Computed values

Formula, Symmetry, System, Theory, Result
TiRuIrAl, P4mm, +1.2% biaxial strain in the (110) plane, MACE-MPA-0 (machine-learned potential), lowest Γ-point phonon frequency excluding acoustic modes (imaginary reported as negative) 120.5 1/cm
wurtzite SZn, P63mc, +1.5% [0001] uniaxial strain, PET-OMat-S+D3(BJ) (machine-learned potential), lowest Γ-point phonon frequency excluding acoustic modes (imaginary reported as negative) 71.61 1/cm
In4MgO8Zn, F-43m, -, DFT (PBE), lowest Γ-point phonon frequency excluding acoustic modes (imaginary reported as negative) 79.44 1/cm; average ε_∞ 4.409; static refractive index n(0) averaged over directions 2.100; birefringence Δn (n_e − n_o) 0.000
O2Sc2Se, I4/mmm, -, DFT-LDA, lowest Γ-point phonon frequency excluding acoustic modes (imaginary reported as negative) 48.63 1/cm